HgIn4As4Se (R3m) by rVV10 (remark: doubtful: it includes the strain energy of another functional's geometry) => formation enthalpy -0.17 eV per atom
Mg2S3Se3Zn4 (P2/m) by SevenNet-0 (machine-learned potential) => average volume per atom 18.6 Å³/atom
Cu2V3 (I4/mmm) by SevenNet-l3i5 (machine-learned potential) (remark: doubtful: it relaxed to a cell whose proportions differ from the given one's by over 8%; without LO-TO splitting) => ω_max(Γ) 280 cm^-1
Al2GaNP2 (Imm2) by vdW-DF2 => calculated bandgap 0.62 eV
PbSSeZn (P-6m2) by B1WC => calculated Eg^dir 1.047 eV
HfO8Sn3 (I-42m) by r2SCAN => ρ_calc 8.071 g cm⁻³, mean NN distance 2.012 Å, cell length a 5.041 Å, lattice constant c 10.73 Å, mean bond length at the Hf site for 4-fold coordination 2.084 Å, mean bond length at the Sn site for 4-fold coordination 2.013 Å
AuNb6Pd (Pm-3) by WC => calculated bandgap 0.00 eV
Al3IrNiRu (P4mm) by PBEsol => basal-plane ρλ 12.45 10⁻¹⁶ Ω m², c-axis resistivity–mean free path product 26.12 10⁻¹⁶ Ω m², Poisson's ratio (Voigt–Reuss–Hill average) 0.263, longitudinal acoustic velocity (polycrystalline average) 6.274 km/s, speed of sound (shear waves, polycrystal) 3.560 km/s, elastic-constant Debye temperature TD 504.1 K
Mo2Ru3Ti (P4/mmm) by PET-OMAD-S (machine-learned potential) (remark: without LO-TO splitting) => ω_max(Γ) 294 cm^-1
Bi3In6Pt (Cm) by HSE06 (remark: doubtful: the cell and its end members may not have kept one structure) => alloy formation enthalpy from the P-3m1 parent compounds In3Bi2 and In3Pt2 33.97 meV atom⁻¹
Be4CsP3 (P4/mmm) by LAK => calculated Eg^dir 1.282 eV
S3SeVZr (Cm) by r²SCAN+D3(BJ)-ATM => average DOS within approximately ±0.2 eV of the Fermi level 0.269 states/eV per atom, spin polarization P close to the Fermi level 86.35 %, maximum local spin moment 1.213 μ_B